Within transition-state theory on r2SCAN+rVV10, bis(cyclopentadienyl)cobalt adsorbed on a full inhibitor layer of bis(dimethylamino)dimethylsilane (bound by SiMe2(NMe2)2 + H* → SiC4H12N* + C2H7N; 0.7 per nm²) on methylated amorphous SiO2 with 2.8 × 10¹⁴ Si-CH3/cm² and 1.4 × 10¹⁴ OH/cm² (SiOCH model) (lateral cell area 1.45 nm², under 10 Pa of gas) (remark: not checked against measurements; one patch of a glass that a learned potential made; the slab may have a lower form; with estimated vibrations) is found to have a base-10 logarithm of the equilibrium fractional coverage of the intact adsorbate at 250 °C, without reactions of -7.2.

Mo(CO)6 adsorbed on a full inhibitor layer of CF3COOH (bound by CF3COOH → C2OF3* + O* + ½ H2; 3.4 per nm²) on clean W(110) surface (lateral cell area 1.48 nm², under 10 Pa of gas) was studied in transition-state theory on rev-vdW-DF2//r2SCAN+rVV10 (remark: not checked against measurements; with estimated vibrations), where its base-10 logarithm of the equilibrium fractional coverage of the intact adsorbate at 250 °C, without reactions equals -15.6.